optB88-vdW//r2SCAN+rVV10 run on bare (0001) face of ruthenium, bis(acetylacetonato)dicarbonylruthenium adsorbed on a full inhibitor layer of acetic acid (bound by AcOH → C2H3O2* + ½ H2; 7.6 per nm²), 1.57 nm² cell (remark: not checked against measurements) finished: molecular adsorption energy (negative if bound) = -0.71 eV
rev-vdW-DF2//r2SCAN+rVV10 run on bare TaN(100), cubic phase, distorted, reaction MoOCl4 → MoOCl3* + Cl*, 1.54 nm² cell (remark: r2SCAN+rVV10 missed its lab check on barriers; a bond of the adsorbed molecule is much longer than in the gas; a structure isn't fully relaxed; its electronic state is in doubt; other bonds change too; the ideal slab's distortion is peculiar to this cell) finished: surface reaction barrier starting from the adsorbed state = 0.43 eV
transition-state theory on rev-vdW-DF2//r2SCAN+rVV10 run on a-HfO2 slab with 6.7 surface OH per nm², tetraisopropoxohafnium adsorbed on a full inhibitor layer of bis(dimethylamino)dimethylsilane (bound by SiMe2(NMe2)2 + H* → SiC4H12N* + C2H7N; 1.7 per nm²), less one molecule per cell,, 1.19 nm² cell, gas at 10 Pa (remark: not checked against measurements; crowded by its periodic images; one patch of a glass that a learned potential made; with estimated vibrations) finished: log₁₀ of the equilibrium fractional surface coverage of the undissociated molecule at 250 °C, reactions excluded = -5.6
optB88-vdW//r2SCAN+rVV10 run on bare (110) face of tungsten, reaction HfCl4 → HfCl3* + Cl* at a full inhibitor layer of (3-aminopropyl)triethoxysilane (bound by APTES → SiC7H18NO2* + C2H5O*; 1.3 per nm²), 1.48 nm² cell (remark: not checked against measurements; from a constrained structure, not a true saddle; the inhibitors move aside, over an unknown barrier; the reference layer relaxed to a lower form; the top may be a constrained point on the way into the layer) finished: ΔE‡ relative to the separated reactants = 0.08 eV, change in transition-state energy due to the inhibitor (inhibited − uninhibited, most favorable site on each) = 2.52 eV
transition-state theory on r2SCAN+rVV10 run on TiN(111) capped by 1 ML O in the next-layer N positions, with one in three O bearing H, reaction O-H* + Mo(NtBu)2(NMe2)2 → O-Mo(NtBu)2(NMe2)* + HNMe2 (with further changes of bonds; Mo(NtBu)2(NMe2)2 = bis(tert-butylimido)bis(dimethylamido)molybdenum), 1.62 nm² cell, gas at 10 Pa (remark: this method missed its lab check on sticking probabilities; an upper limit; no saddle was found) finished: log10 of the reaction probability per surface collision at 250 °C = 0.0
transition-state theory on rev-vdW-DF2//r2SCAN+rVV10 run on a-SiO2 slab with 4.1 surface OH per nm², (cyclopentadienyl)tris(dimethylamido)hafnium adsorbed on a full inhibitor layer of CF3COOH (bound by CF3COOH + OH* → C2O2F3* + H2O; 3.4 per nm²), less one molecule per cell,, 1.45 nm² cell (remark: not checked against measurements; one patch of a glass that a learned potential made; the slab has a lower form; with estimated vibrations) finished: log10 k_des (k_des in s⁻¹) for desorption of the intact molecule at 150 °C = 12.6
transition-state theory on optB88-vdW//r2SCAN+rVV10 run on bare (111) face of copper, reaction AlH3(NMe3) → AlH3* + NMe3* (AlH3(NMe3) = trihydrido(trimethylamine)aluminium) at a full inhibitor layer of aniline (bound by aniline → C6H6N* + ½ H2; 5.4 per nm²), 1.48 nm² cell, gas at 10 Pa (remark: not checked against measurements; a surface atom is drawn up, over an unknown barrier; an inhibitor lifts off the surface, over an unknown barrier; from a constrained structure, not a true saddle; includes a rearrangement of the surface; other bonds change too; with estimated vibrations) finished: Arrhenius activation energy for reaction from the adsorbed state (250 °C) = 2.02 eV, log10[k(250 °C)/s⁻¹] for the adsorbed precursor state reacting = -7.1, log10 of the reaction probability per surface collision at 250 °C = -20.4
ωB97M-V//r2SCAN+rVV10 run on amorphous Al2O3 with 7.2 F per nm², reaction Ru(EtCp)2 → Ru(EtCp)* + EtCp* (Ru(EtCp)2 = bis(ethylcyclopentadienyl)ruthenium), 1.11 nm² cell (remark: r2SCAN+rVV10 missed its lab check on barriers; an unconfirmed saddle; crowded by its periodic images; one patch of a glass that a learned potential made; the saddle may be that of another motion; the slab has a lower form) finished: surface reaction barrier starting from the adsorbed state = 3.49 eV, ΔE‡ relative to the separated reactants = 2.18 eV
transition-state theory on r2SCAN+rVV10 run on bare (110) face of molybdenum, reaction MoCl5 → MoCl4* + Cl* at a full inhibitor layer of FC6H4NH2 (bound by FC6H4NH2 → C6H5NF* + ½ H2; 2.6 per nm²), 1.54 nm² cell, gas at 10 Pa (remark: not checked against measurements; from a constrained structure, not a true saddle; other bonds change too; the inhibitors move aside, over an unknown barrier; with estimated vibrations) finished: decadic logarithm of the reverse reaction rate constant, k in s⁻¹, at 400 °C = 9.9
transition-state theory on r2SCAN+rVV10 (no better than guessing on published processes) run on bare NiAl(110) surface relative to an amorphous Si3N4 surface with NH2 and NH densities of 4.3 and 4.3 nm⁻², initial uptake of MoF6 with no inhibitor, precursor at 10 Pa (remark: this method missed its lab check on sticking probabilities; first steps on ideal surfaces, not a film's selectivity; one patch of a glass that a learned potential made; the slab has a lower form; this approach missed its lab check on selectivity; uptake on NiAl(110) may be too high) finished: orders of magnitude in uptake-rate ratio, NiAl(110) over Si3N4, at 250 °C = 0.2, orders of magnitude in uptake-rate ratio, NiAl(110) over Si3N4, at 400 °C = 1.0, orders of magnitude in uptake-rate ratio, NiAl(110) over Si3N4, at 550 °C = 1.7
transition-state theory on r2SCAN+rVV10 run on bare NiSi(010), in the setting Pnma, whose b is the shortest axis, reaction Ru(dmbd)(CO)3 → Ru(dmbd)(CO)2* + CO* (Ru(dmbd)(CO)3 = tricarbonyl(2,3-dimethylbutadiene)ruthenium), 1.13 nm² cell, gas at 10 Pa (remark: this method missed its lab check on sticking probabilities; a lower, reacted state exists; includes a rearrangement of the surface; the slab has a lower form) finished: Arrhenius activation energy for reaction from the adsorbed state (250 °C) = 0.53 eV, log₁₀ of the Arrhenius prefactor for the surface reaction starting from the adsorbed state, in s⁻¹, at 250 °C = 15.4, log10[k(250 °C)/s⁻¹] for the adsorbed precursor state reacting = 10.3, log10(forward TOF / s⁻¹) at 250 °C, without the back reaction = 4.1
RPBE//r2SCAN+rVV10 run on disordered RuO2 layer on Ru(0001), with 3.8 OH per nm² (a model of ruthenium's native oxide), carrying the product of WF6 → WF5* + F* (with further changes of bonds), H2 adsorbed, 1.57 nm² cell (remark: not checked against measurements; its electronic state is in doubt; one patch of a glass that a learned potential made; the precursor's own reaction is doubtful) finished: molecular adsorption energy (negative if bound) = 0.10 eV
transition-state theory on HSE06-D3(BJ)//r2SCAN+rVV10 run on amorphous WO3 with 4.1 OH per nm² (a model of tungsten's native oxide), carrying the product of O-H* + Ru(dmpd)2 → O-Ru(dmpd)* + Hdmpd, reaction Ru(dmpd)* + H2 → RuH* + Hdmpd, 1.46 nm² cell, gas at 10 Pa (remark: not checked against measurements; a structure isn't fully relaxed; one patch of a glass that a learned potential made; the precursor's own reaction is doubtful) finished: activation energy from the local Arrhenius slope for gaseous product desorption at 250 °C = 3.53 eV, decadic logarithm of the rate constant for release of the gaseous product from the surface in s⁻¹ at 250 °C = -14.0
transition-state theory on optB88-vdW//r2SCAN+rVV10 run on Si(100)-(2×1), with one OH and one H on each dimer, and every OH on the same side of the row, reaction Ru(tmm)(CO)3 → Ru(tmm)(CO)2* + CO (Ru(tmm)(CO)3 = tricarbonyl(trimethylenemethane)ruthenium) at a full inhibitor layer of (dimethylamino)trimethylsilane (bound by SiMe3(NMe2) + H* → SiC3H9* + C2H7N; 3.4 per nm²), less one molecule per cell,, 1.18 nm² cell, gas at 10 Pa (remark: not checked against measurements; from a constrained structure, not a true saddle; with estimated vibrations) finished: lg(r_net / s⁻¹) per site, competing pathways excluded, T = 150 °C = -12.7, lg(r_net / s⁻¹) per site, competing pathways excluded, T = 250 °C = -10.4, lg(r_net / s⁻¹) per site, competing pathways excluded, T = 350 °C = -8.8
transition-state theory on r2SCAN+rVV10 run on NH2/NH-terminated amorphous Si3N4 (4.3 NH2/nm², 4.3 NH/nm²), reaction N-H* + SiHCl3 → N-SiHCl2* + HCl, 1.16 nm² cell, gas at 10 Pa (remark: this method missed its lab check on sticking probabilities; a lower path may exist; an adduct forms first, over the path's highest saddle; its edge-sharing tetrahedra may be unusually reactive; one patch of a glass that a learned potential made; the slab has a lower form) finished: log10 of the reaction probability per surface collision at 250 °C = -3.8
transition-state theory on HSE06-D3(BJ)//r2SCAN+rVV10 run on SiC (4H polytype, (0001) surface, one OH bound to each top Si), reaction Ru(dmbd)(CO)3 → Ru(dmbd)(CO)2* + CO (Ru(dmbd)(CO)3 = tricarbonyl(2,3-dimethylbutadiene)ruthenium), 0.98 nm² cell, gas at 10 Pa (remark: r2SCAN+rVV10 missed its lab check on sticking probabilities; from a constrained structure, not a true saddle; on the hexagonally stacked one of this polytype's two terraces; with estimated vibrations) finished: Arrhenius activation energy for reaction from the adsorbed state (250 °C) = 2.11 eV, log10[k(250 °C)/s⁻¹] for the adsorbed precursor state reacting = -9.3, log10 of the reaction probability per surface collision at 250 °C = -22.4
transition-state theory on HSE06-D3(BJ)//r2SCAN+rVV10 run on amorphous TiO2 with 4.1 OH per nm², reaction Ru(acac)2(CO)2 → Ru(acac)2(CO)* + CO (Ru(acac)2(CO)2 = bis(acetylacetonato)dicarbonylruthenium), 1.46 nm² cell, gas at 10 Pa (remark: r2SCAN+rVV10 missed its lab check on sticking probabilities; a lower, reacted state exists; one patch of a glass that a learned potential made; with estimated vibrations) finished: Arrhenius activation energy for reaction from the adsorbed state (250 °C) = 1.39 eV, log10[k(250 °C)/s⁻¹] for the adsorbed precursor state reacting = -0.1, decadic logarithm of the reverse reaction rate constant, k in s⁻¹, at 250 °C = 6.0, log10 of the reaction probability per surface collision at 250 °C = -7.4